Simulation summary

Crystal, System, Functional, Remark, E_b/n relative to isolated adatoms (positive = attractive) [eV], Energy to remove one atom from the cluster as an isolated adatom [eV], Energy per atom relative to the bulk metal [eV], "per-atom atomization energy of the supported cluster, to free atoms and the bare surface [eV]", Splitting energy into 4-atom + 2-atom adsorbed clusters [eV], Splitting energy into 3-atom + 3-atom adsorbed clusters [eV]
6-atom Au cluster on α-SiO2(101) (cristobalite) with a surface F density of 4.9 nm⁻², "lowest form found, unreacted with the surface", r²SCAN+rVV10, this method missed its lab check; the flat form isn't level, 1.94, 3.18, 1.53, 2.29, 2.89, 4.13
"Cu_6 on NH-terminated TiN(111), NH filling every site of the next N layer", "lowest form found, unreacted with the surface", r²SCAN+rVV10, this method missed its lab check; an idealized termination, 0.47, 0.71, 1.58, 2.55, 1.42, 0.79